Computed values

reaction Ru(dmbd)(CO)3(g) + 15 H2O(g) → Ru(s) + 9 CO2(g) + 20 H2(g), dmbd: 2,3-dimethylbutadiene / r²SCAN+rVV10//rev-vdW-DF2 (remark: this method missed its lab check, putting depositions too far uphill) / electronic energy of reaction: 8.28 eV / thermodynamic driving force as ΔG of reaction at 200 °C, each gas at 1 bar: -1.75 eV / thermodynamic driving force as ΔG of reaction at 300 °C, each gas at 1 bar: -3.10 eV / thermodynamic driving force as ΔG of reaction at 400 °C, each gas at 1 bar: -4.50 eV
amorphous oxide with a metal composition of In:Ga:Zn = 1:3:6, O atom (neighbours Zn at 1.90 Å (which has 4 O), Zn at 2.00 Å (3 O), Zn at 2.02 Å (5 O), In at 2.09 Å (6 O); 3.14 Å from the defect) at an O vacancy (charge +1; the missing O was bonded to 4 Zn; nearest metals Zn at 1.8 Å, Zn at 2.1 Å, Zn at 2.7 Å, Zn at 2.8 Å and Ga at 3.5 Å) / HSE06 on r²SCAN geometries (remark: not checked against measurements; a learned potential made the glass; this form is never the stable one in HSE06) / contact hyperfine parameter for O-17: -44.3 MHz / ¹⁷O HFC tensor principal value of least magnitude: -36.5 MHz / intermediate-magnitude principal value of the ¹⁷O hyperfine tensor: -36.7 MHz / ¹⁷O hyperfine tensor eigenvalue of greatest magnitude: -59.6 MHz
Li2MgTl (Fm-3m), r2SCAN structure / GGA-PBEsol / average Fermi velocity: 10.2 ×10⁵ m/s
wet-etch step in which HF in water breaks the Ge-Si bond of the SiGe cluster model GeH2(OH)-SiH3, 3 further explicit waters, etchant at 1 mol/L, direct path with no adduct / ωB97M-V/SMD//B3LYP-D4 (remark: this method missed its lab check; ωB97M-V's barriers for Ge and SiGe are far above those from measured etch rates) / ΔG‡ component at 25 °C from the electronic energy in vacuum: 169.7 kJ mol⁻¹ / continuum solvation contribution to the Gibbs energy of activation at 25 °C: -50.8 kJ mol⁻¹ / zero-point component ΔE_ZPE of the Gibbs activation energy at 25 °C: -11.3 kJ mol⁻¹ / ΔH_therm contribution to ΔG‡(25 °C): 3.2 kJ mol⁻¹ / -TΔS term in the Gibbs free energy barrier at 25 °C: 39.5 kJ mol⁻¹
β-Si3N4(0001) with a mixed termination of 6.0 OH nm⁻² and 6.0 NH nm⁻², etch step (*N)2(*NH)Si(OH) + HCl(g) → (*N)(*NH)SiCl(OH) + *NH (HCl breaking the Si-N back bond (to *N)), 1.50 nm² cell / transition-state theory on HSE06-D3(BJ)//r²SCAN+rVV10 (remark: r2SCAN+rVV10 missed its lab check on barriers; the surface is metastable, as it has a lower form) / decadic logarithm of the barrier-crossing frequency per vacant site in s⁻¹ from the gas at 1 Torr and 25 °C: -42.0 / decadic logarithm of the barrier-crossing frequency per vacant site in s⁻¹ from the gas at 1 Torr and 250 °C: -23.0 / decadic logarithm of the barrier-crossing frequency per vacant site in s⁻¹ from the gas at 1 Torr and 600 °C: -12.8 / common logarithm of the rate coefficient in s⁻¹ for crossing the barrier from the adsorbed state at 25 °C: -37.7 / common logarithm of the rate coefficient in s⁻¹ for crossing the barrier from the adsorbed state at 250 °C: -16.3 / common logarithm of the rate coefficient in s⁻¹ for crossing the barrier from the adsorbed state at 600 °C: -4.9
the gas-phase dissociative electron attachment e⁻ + MnI(CO) → MnI⁻ + CO / r²SCAN-D4//ωB97X-D3(BJ) (remark: not checked against measurements) / thermochemical reaction threshold ΔE(0 K): -0.27 eV
bare Cu(111), H2 adsorbed on a full inhibitor layer of ethanethiol (bound by EtSH → C2H5S* + ½ H2; 6.1 per nm²), 1.48 nm² cell, gas at 10 Pa / transition-state theory on rev-vdW-DF2//r²SCAN+rVV10 (remark: r2SCAN+rVV10 missed its lab check on layers' densities and losses) / log10(equilibrium coverage) of the molecularly adsorbed species at 250 °C, as a fraction of sites and with reactions neglected: -6.3
bare α-Al2O3(0001), O atom (in CHO2; bonded to C, and to Al of the surface) of reacted HCOOH (split into CHO2 (on Al) and H (on O)), coverage 0.73 per nm² / PBEsol ΔSCF on r²SCAN+rVV10 geometries (remark: not checked against measurements; other products may be lower) / O 1s XPS chemical shift referenced to the O atom bonded to C in the free HCOOH molecule: -1.60 eV
bare TiN(100), reaction Mo(NMe2)4 → C8H23MoN4* + H* (by C-H scission, on the surface's metal atoms; Mo(NMe2)4 = tetrakis(dimethylamido)molybdenum) at a full inhibitor layer of butanethiol (bound by BuSH → C4H9S* + ½ H2; 5.6 per nm²), less one molecule per cell,, 1.78 nm² cell, gas at 10 Pa / transition-state theory on optB88-vdW//r²SCAN+rVV10 (remark: not checked against measurements; from a constrained structure, not a true saddle; its electronic state is in doubt; the final products' energy is unknown; the inhibitors move aside, over an unknown barrier; the reference layer relaxed to a lower form; with estimated vibrations) / base-10 logarithm of the per-site net rate in s⁻¹ at 150 °C, assuming no competing reactions: -43.8 / base-10 logarithm of the per-site net rate in s⁻¹ at 250 °C, assuming no competing reactions: -36.7 / base-10 logarithm of the per-site net rate in s⁻¹ at 350 °C, assuming no competing reactions: -31.9
GaN, H_i-Cd_Ga complex, charge 0, Cs symmetry, local vibrational mode: the 2nd highest of 4, a bend or wag of H across its bond to N / HSE06 at r²SCAN's lattice / wave number within the harmonic approximation: 1027 cm⁻¹
a-InZnO (In:Zn = 2:1), O atom (bonded to 1 In and 3 Zn; 3.28 Å from the defect) at an O vacancy (charge 0; the missing O was bonded to 3 In; nearest metals In at 1.4 Å, In at 2.1 Å, In at 2.4 Å, In at 3.3 Å and In at 3.3 Å) / LAK on r²SCAN geometries (remark: such values missed their lab check; a learned potential made the glass) / ¹⁷O QCC (C_Q): 1.93 MHz
bulk AlB2-type TiB2, stress-free / r²SCAN+rVV10 (remark: not checked against measurements) / lattice constant a: 3.023 Å / lattice constant c: 3.215 Å